orthorhombic Ti$_{3}$Sc [Cmcm]; PBEsol; elastic Debye temperature 439.8 K
Ba2CaSe3 [P-3m1]; PBEsol; elastic Debye temperature 237.1 K
cubic ScSrBa$_{2}$ [F$\bar{4}$3m]; PBEsol; elastic Debye temperature 151.2 K
Mg4ZnS2Te3 [Imm2]; MACE-MPA-0 (machine-learned potential); elastic Debye temperature 241.5 K
cubic CuAuTiMg [F$\bar{4}$3m]; PBEsol; elastic Debye temperature 310.3 K
orthorhombic Sr$_{2}$BaO$_{3}$ [Immm]; Hartree-Fock+SOC; elastic Debye temperature 383.4 K
Pb3ZnSe2Te2 [Amm2]; LDA; elastic Debye temperature 169.7 K
tetragonal Pd$_{2}$YMg [P4/mmm]; PBEsol; elastic Debye temperature 273.0 K
tetragonal Na$_{2}$KCsSe$_{2}$ [P4mm]; PBEsol; elastic Debye temperature 176.9 K
cubic Ru$_{2}$MnAs [Fm$\bar{3}$m]; PBEsol; elastic Debye temperature 440.0 K
rhombohedral Cd$_{2}$RbBO$_{3}$Cl$_{2}$ [R32]; PBEsol; elastic Debye temperature 185.5 K
hexagonal HfSiC$_{2}$ [P6$_{3}$mc]; r2SCAN; elastic Debye temperature 421.9 K